{"formula": "O vacancy with 2 N in place of 2 O beside it near the interface of orthorhombic Hf0.5Zr0.5O2(100) on amorphous SiO2", "case": "offset 0.3 Å from interface no. 1 toward the interior of the orthorhombic Hf0.5Zr0.5O2", "xc": "DFT-HSE06", "remark": "one site in one model; shallow levels aren't counted; the defect moves or rebonds away from this site; includes a wider rearrangement of the stack; a more oxidized form may be more stable", "favoured charge state with the Fermi level at the valence band edge of orthorhombic Hf0.5Zr0.5O2 [e]": 6, "stable charge state with the Fermi level at the CBM of orthorhombic Hf0.5Zr0.5O2 [e]": -2}
{"formula": "interface-adjacent O vacancy for o-Hf0.5Zr0.5O2(100) on a-Al2O3", "case": "5.9 Å into orthorhombic Hf0.5Zr0.5O2 from interface 1, site bonded to 1 Hf + 2 Zr", "xc": "HISS", "remark": "one site in one model; shallow levels aren't counted; the defect moves or rebonds away from this site", "favoured charge state with the Fermi level at the valence band edge of orthorhombic Hf0.5Zr0.5O2 [e]": 2, "stable charge state with the Fermi level at the CBM of orthorhombic Hf0.5Zr0.5O2 [e]": -2}